Ti2TaWN2 [P4mm] was studied in PBEsol, where its bulk modulus K equals 238 GPa. B8 Cd1 Mg3 [No. 191] was studied in MACE-MPA-0 (machine-learned potential), where its bulk modulus K equals 168 GPa. Within PBEsol, MgZn5S4Te2 [P3m1] is found to have a bulk modulus K of 61 GPa. La1 P1 Pd1 [No. 109] was studied in HSE06, where its bulk modulus K equals 111 GPa. Hf1 Ni6 Ta1 [No. 187] was studied in PET-OMat-S (machine-learned potential), where its bulk modulus K equals 206 GPa. Ga2 Mg1 [No. 191] was studied in PET-OMat-S (machine-learned potential), where its bulk modulus K equals 47 GPa. Cu1 Ga3 P2 Se2 [No. 115] was studied in WC, where its bulk modulus K equals 76 GPa. Ir1 Pt3 Rh4 [No. 166] was studied in HSE06, where its bulk modulus K equals 300 GPa. Within PBEsol, Ag2 Cs1 K3 Sb2 [No. 6] is found to have a bulk modulus K of 18 GPa. Ba2 Pt1 Si1 [No. 160] was studied in PBEsol, where its bulk modulus K equals 17 GPa. Within PBEsol, C2 Hf1 Nb1 Ta1 [No. 44] is found to have a bulk modulus K of 225 GPa. Within PBEsol, LiMgN [F-43m] is found to have a bulk modulus K of 104 GPa. Within PET-MAD-S 1.6 (machine-learned potential), Ge1 N4 Si1 Zn2 [No. 7] is found to have a bulk modulus K of 191 GPa. V₂CSn MAX phase was studied in HISS, where its bulk modulus K equals 123 GPa. Within PET-OMAD-S (machine-learned potential), Al2PSb [R-3m] is found to have a bulk modulus K of 80 GPa. Cd1 S1 Te3 Zn3 [No. 38] was studied in PBEsol, where its bulk modulus K equals 53 GPa. Ag1 Ga1 Zr6 [No. 200] was studied in PBEsol, where its bulk modulus K equals 112 GPa. Within PBEsol, As6 In7 N1 [No. 146] is found to have a bulk modulus K of 62 GPa. Ca1 K1 O4 Rb1 Sn1 [No. 10] was studied in MACE-MPA-0+D3(BJ) (machine-learned potential), where its bulk modulus K equals 78 GPa. Within PBEsol, O1 Sc3 Sn1 [No. 221] is found to have a bulk modulus K of 109 GPa. Au2 Pt1 Zn3 [No. 123] was studied in HSE06, where its bulk modulus K equals 135 GPa. Ti6Ga2C [Fm-3m] was studied in PBEsol, where its bulk modulus K equals 140 GPa. Within r²SCAN+rVV10, Hf2 S3 Sn1 Te3 [No. 156] is found to have a bulk modulus K of 31 GPa. Within PET-OMAD-S (machine-learned potential), B8 Cr1 Fe1 [No. 10] is found to have a bulk modulus K of 267 GPa. Within PBEsol, Sc2TiB6 [P6/mmm] is found to have a bulk modulus K of 220 GPa. Within PBEsol, KRbAu2 [P4/mmm] is found to have a bulk modulus K of 18 GPa. YAgOSe [P4/nmm] was studied in PBEsol, where its bulk modulus K equals 86 GPa. LiZn2InO4 [I-42m] was studied in MACE-MPA-0 (machine-learned potential), where its bulk modulus K equals 90 GPa. Ba3 S2 Se1 [No. 164] was studied in PBEsol, where its bulk modulus K equals 44 GPa. Within MACE-MPA-0 (machine-learned potential), Mg1 Sc8 Zn1 Zr2 [No. 139] is found to have a bulk modulus K of 50 GPa. Within HSE06, Ge1 Pb2 Te3 [No. 164] is found to have a bulk modulus K of 45 GPa. Ag1 Cd1 Li1 S4 Si1 [No. 82] was studied in Hartree-Fock, where its bulk modulus K equals 44 GPa.